Simulation summary

MgInAsSe (space group R3m) / LDA (remark: doubtful: it includes the strain energy of another functional's geometry) / formation enthalpy: -0.7 eV atom⁻¹
NpO2F2 (space group #166), ε_[11-20] = +3%, uniaxial / rVV10+SOC / largest on-site spin moment: 0.848 μB / largest single-atom μ_orb (magnitude): 0.609 μB
WGeO4 (space group #123), external pressure of 6 GPa / PET-MAD-S 1.6 (machine-learned potential) / volume per atom: 9 Å^3/atom
Hf5Fe (space group #12), ε_[001] = +1%, uniaxial / r2SCAN / volume per atom: 20 Å^3/atom
TaWMo4CuIr (space group Pmm2) / r2SCAN / longest Cu bond length in the first coordination shell: 2.802 Å
Sc2Se2Te (space group #71), biaxial ε∥ = +0.5%, (001) plane / r²SCAN0 / calculated lowest direct band-gap energy E_dir: 3.027 eV
Pd2NiIn (space group #123) / PBEsol / volume per atom: 15 Å^3/atom
C12H12As2S2 (space group #2), external pressure of 3 GPa / HSE06+D3 / calculated VBM–CBM gap: 2.1 eV
CoPtSi (space group #129) / r2SCAN / N(E) within ~0.2 eV of EF: 0.694 states/eV per atom
Sc2CI2 (space group #166), C2/m starting geometry / HSEsol (remark: doubtful: it includes the strain energy of another functional's geometry) / energy per atom referenced to the P-3m1 structure: -0.88 meV atom⁻¹
BaLa2CuS5 (space group #140) / PET-OMat-S (machine-learned potential) / elastic stiffness c44: 24.79 GPa / Poisson's ratio (Voigt–Reuss–Hill average): 0.302 / longitudinal wave velocity of the polycrystalline aggregate: 4.351 km/s / S-wave velocity of the polycrystalline material: 2.318 km/s / elastic Debye temperature θD: 267.4 K
Mg3SnSe2Te2 (space group R3m) / PET-MAD-S 1.6 (machine-learned potential) / shear modulus (VRH average): 30.32 GPa / Hill-averaged Young's modulus: 76.22 GPa / elastic stiffness c11: 90.05 GPa / elastic stiffness c12: 33.52 GPa / elastic stiffness c13: 32.62 GPa / elastic stiffness c33: 92.86 GPa
H2VO3 (space group C2/c), spins ferromagnetic / r²SCAN+D3(BJ) (remark: doubtful) / calculated VBM–CBM gap: 0.8 eV
NbMo (space group #65) / LDA / formation enthalpy: -0.1 eV atom⁻¹
Nb5Ta (space group #189) / LAK (remark: doubtful: it includes the strain energy of another functional's geometry) / formation enthalpy: 0.3 eV atom⁻¹
Zr2FeIn (space group #123) / PBEsol / reflectivity at 589 nm: 58.52 % / n at 589 nm: 3.746 / absorption index k at 589 nm: 3.688 / n at 193 nm: 1.021 / absorption index k at 193 nm: 2.458
WPtS2Se2 (space group #8) / BEEF-vdW (remark: doubtful: it includes the strain energy of another functional's geometry) / formation enthalpy: -0.3 eV atom⁻¹
Ta5Al (space group C2/m), at 9 GPa / HSE06 / N(E) within ~0.2 eV of EF: 0.540 states/eV per atom
Fe4CoNi15 (space group #123) / r2SCAN / lowest optical phonon frequency at Γ (imaginary shown as negative): 72.63 1/cm
Cu3In2Sb (space group Amm2) / SevenNet-0 (machine-learned potential) / volume per atom: 19 Å^3/atom
Hf2VNiSi4 (space group #25), lattice fixed to that of Hf2TiNiSi4 / r2SCAN / mean nearest-neighbor separation: 2.466 Å / average distance from the V site to its 12 nearest neighbors: 2.786 Å
antiperovskite La3InN (space group #221), biaxial ε∥ = +3%, (001) plane / PET-OMat-S (machine-learned potential) (remark: without LO-TO splitting) / ω_max(Γ): 311 1/cm
SrAlBr6 (space group #225) / MACE-MPA-0 (machine-learned potential) / shear modulus (VRH average): 5.81 GPa / Hill-averaged Young's modulus: 15.73 GPa / elastic stiffness c11: 36.49 GPa / elastic stiffness c12: 8.87 GPa / elastic stiffness c44: 2.96 GPa / Poisson's ratio (Voigt–Reuss–Hill average): 0.355
HfTi3Si2Ge2 (space group #6), ε_[001] = +1%, uniaxial / r2SCAN / volume per atom: 16 Å^3/atom